tetragonal Mg4CdS4Te (space group I4/m) by LDA -> electron band mass 0.31 m0
monoclinic C10H4Br2N4S4 (space group P2_1/c), at p = 3 GPa by LDA -> electron band mass 1.52 m0
monoclinic C6H14O5 (space group C2), at p = 6 GPa by r²SCAN+D3(BJ) (remark: doubtful) -> electron band mass 2.71 m0
cubic Ar (space group Fm-3m), at p = 4.5 GPa by revTPSS -> electron band mass 0.49 m0 [expt.: Ar (solid, Fm-3m) at ambient pressure: electron mass 0.45 m_e (from Wannier series of CH3I impurity, impurity exciton spectra)]
CdMgSeTe (space group Pmn21), on the lattice of HgMgSeTe by HSE -> electron band mass 0.16 m0
cubic LiTiIrSn (space group F-43m) by mTASK (remark: doubtful) -> electron band mass 1.47 m0
monoclinic InGeS3 (space group C2/m) by r²SCAN+D3(BJ) -> electron band mass 0.32 m0
Li4Ba2SrCaP4 (space group C2/m), -0.75% uniaxial strain along [100] by r²SCAN (remark: doubtful) -> electron band mass 0.50 m0
monoclinic C2N4O4S3 (space group C2/c), at p = 1.5 GPa by SCAN+rVV10 -> electron band mass 2.60 m0
hexagonal CsRbNaAs (space group P6_3mc), at p = 4 GPa by TASK -> electron band mass 0.30 m0
triclinic C20H28S4 (space group P-1) by HSE06+D3 -> electron band mass 1.32 m0
trigonal CdS (space group P3m1) by mBJ -> electron band mass 0.25 m0 [expt.: CdS (phase not stated): electron mass 0.21 m_e (weighted average over directions)]
Mg7S5Se2 (space group R-3m), -2.4% biaxial strain in the (0001) plane, other dimensions held by GGA-PBEsol -> electron band mass 0.33 m0
triclinic C3H6Cl6Si3 (space group P-1), at p = 2 GPa by r²SCAN+D3(BJ) (remark: doubtful) -> electron band mass 1.94 m0
chalcostibite CuSbS2 by HSE -> electron band mass 0.37 m0
orthorhombic Ag2MgCl2Br2 (space group Cmmm) by HSE -> electron band mass 0.31 m0